DFT results

PaCI (Pmmn); r2SCAN+rVV10; density: 7.21 g/cm^3; signed distance to the hull of all other phases (positive above): 123 meV/atom; cohesive energy (E_coh): 6.16 eV per atom
ReNbB (Cmcm, orthorhombic); DFT-r2SCAN; density: 12.87 g/cm^3; signed distance to the hull of all other phases (positive above): 84 meV/atom; cohesive energy (E_coh): 7.25 eV per atom; density of states at the Fermi energy: 0.56 per eV per atom